DFT results

MS0 run on La-Ir-Pd-Ga compound LaIrPdGa2 (space group P4/nmm), (100) surface, t_film = 8.5 Å (remark: doubtful: it includes the strain energy of another functional's geometry) finished: surface energy per unit area = 1.2 J m-2
optB88-vdW run on rock-salt gallium nitride(110) surface, t_film = 7.5 Å (remark: doubtful: it includes the strain energy of another functional's geometry) finished: surface energy per unit area = 1.9 J m-2
r²SCAN run on barium gold phosphide (Ba8Au2P) (space group C2/m), (100) surface, t_film = 6.6 Å (remark: doubtful: it includes the strain energy of another functional's geometry) finished: surface energy per unit area = 0.3 J m-2
r2SCAN+SOC run on plutonium(010) surface (space group Fddd), t_film = 4.1 Å (remark: doubtful: it includes the strain energy of another functional's geometry) finished: surface energy per unit area = 1.9 J m-2
HSE06 run on Y-Rh-Zn compound YRhZn (space group P-62m), (10-10) surface, t_film = 12.2 Å (remark: doubtful: it includes the strain energy of another functional's geometry) finished: surface energy per unit area = 1.4 J m-2
GGA-PBEsol run on Hf4SnC2Se(11-20) surface (space group P-6m2), t_film = 8.4 Å finished: surface energy per unit area = 2.3 J m-2
r²SCAN run on TiMo2RuN4 (space group P-3m1), (11-20) surface, 7.1 Å film finished: surface energy per unit area = 2.2 J m-2
r2SCAN+SOC run on Mg-Rh-Pd-Zn compound MgRhPdZn (space group F-43m), (110) surface, t_film = 8.6 Å finished: surface energy per unit area = 1.6 J m-2
HSEsol run on Nb-W-Mo compound Nb2W3Mo4 (space group P-3m1), (11-20) surface, t_film = 8.9 Å (remark: doubtful: it includes the strain energy of another functional's geometry) finished: surface energy per unit area = 3.5 J m-2
HISS+SOC run on chalcopyrite Ga0.5Al0.5As(110) surface (space group I-42d), t_film = 14.0 Å (remark: doubtful: it includes the strain energy of another functional's geometry) finished: surface energy per unit area = 0.8 J m-2
GGA-PBEsol run on Ru2Ni (space group Cmcm), (001) surface, 6.3 Å film finished: surface energy per unit area = 2.7 J m-2
HSE06 run on cobalt ditelluride(110) surface (space group C2/m), t_film = 10.0 Å (remark: doubtful: it includes the strain energy of another functional's geometry) finished: surface energy per unit area = 0.8 J m-2